r2SCAN molecular dynamics run on reconstructed bare β-Si3N4(0001), one impact of a neutral 25 eV Ne atom, incidence along the surface normal, lateral distance 1.78 Å to the N atom 0.8 Å below the top and 0.46 Å to the Si atom 1.9 Å below the top, slab temperature 0 K (remark: one trajectory, not a mean) finished: kinetic energy of the atoms that stay (at the run's end, after 171 fs) = 5.98 eV, gain in potential energy (at the run's end, after 171 fs) = 5.37 eV, energy carried off by the damping that stands for the surrounding solid (at the run's end, after 171 fs) = 8.08 eV
r2SCAN molecular dynamics run on bare Cu(111) surface, one impact of a neutral 25 eV Xe atom, normal incidence, aimed 0.1 Å from the topmost Cu atom, impact parameters 0.10 Å to top-layer Cu and 1.36 Å to Cu lying 2.1 Å below the top, slab temperature 0 K (remark: one trajectory, not a mean) finished: kinetic energy of the atoms that stay (at the run's end, after 616 fs) = 3.10 eV, gain in potential energy (at the run's end, after 616 fs) = 4.90 eV, energy carried off by the damping that stands for the surrounding solid (at the run's end, after 616 fs) = 14.93 eV
r2SCAN molecular dynamics run on bare W(110) surface, one impact of a neutral 50 eV Ar atom, at normal incidence, lateral offsets 1.57 Å and 1.69 Å from two W atoms at the top, surface at 0 K (remark: one trajectory, not a mean) finished: kinetic energy of the atoms that stay (at the run's end, after 691 fs) = 7.87 eV, gain in potential energy (at the run's end, after 691 fs) = 9.62 eV, energy carried off by the damping that stands for the surrounding solid (at the run's end, after 691 fs) = 19.39 eV
r2SCAN molecular dynamics run on α-cristobalite SiO2(101) bearing 4.9 single silanols per nm² plus 2.5 added HCl per nm², one impact of a neutral 50 eV Ar atom, incident along the normal, on a line that passes 1.64 Å from O 0.3 Å below the top and 1.97 Å from H at the top, slab at 0 K (remark: one trajectory, not a mean) finished: kinetic energy of the atoms that stay (at the run's end, after 467 fs) = 6.88 eV, gain in potential energy (at the run's end, after 467 fs) = 16.07 eV, energy carried off by the damping that stands for the surrounding solid (at the run's end, after 467 fs) = 27.57 eV
r2SCAN molecular dynamics run on p(2×2) asymmetric-dimer model of clean Si(100), one impact of a neutral 25 eV Ar atom, incident at 55° from the normal, on a line that passes 0.80 Å from Si at the top and 1.31 Å from Si 1.4 Å below the top, slab at 0 K (remark: one trajectory, not a mean) finished: kinetic energy of the atoms that stay (at the run's end, after 537 fs) = 4.02 eV, gain in potential energy (at the run's end, after 537 fs) = 5.67 eV, energy carried off by the damping that stands for the surrounding solid (at the run's end, after 537 fs) = 5.95 eV
r2SCAN molecular dynamics run on fluorinated m-HfO2(-111) slab with F coverage of 18.3 nm⁻², one impact of a neutral 25 eV Kr atom, 0° incidence, line of flight 1.14 Å from F located 1.0 Å above the top and 1.30 Å from Hf located 0.5 Å under the top, surface temperature 0 K (remark: the total energy wasn't well conserved; one trajectory, not a mean) finished: kinetic energy of the atoms that stay (at the run's end, after 317 fs) = 7.41 eV, gain in potential energy (at the run's end, after 317 fs) = 8.16 eV, energy carried off by the damping that stands for the surrounding solid (at the run's end, after 317 fs) = 6.60 eV